Within r2SCAN meta-GGA, intermetallic MgHg2 (Pnma, orthorhombic) is found to have a negative of the reaction energy for O2 uptake of 10.99 eV per molecule and a gravimetric O2 uptake in the first step of 3.8 %.
RbCd2As4 (I4/mmm) was studied in the learned potential PET-MAD, at its own relaxed structure and not DFT's, where its mean atomic volume of the MLFF-optimized structure equals 29.25 A^3/atom, its MLFF-predicted E_form after MLFF relaxation equals -0.175 eV atom⁻¹ and its machine-learned force field energy above the hull of competing phases at MLFF-optimised geometries equals 147 meV atom⁻¹.
Within r2SCAN+U, Na2NiRhO6 (C2/c) is found to have a largest atom-resolved magnetic moment of 1.03 Bohr magnetons, a saturation magnetization of 0.00 T and an energetic preference for ferromagnetism over the lowest-lying alternative ordering of -50 meV per magnetic atom.
Within r2SCAN+U, CoV2O5F2 (Pnc2, orthorhombic) is found to have a smaller of the donor d-orbital contribution to the VBM and the acceptor d-orbital contribution to the CBM of 80 %.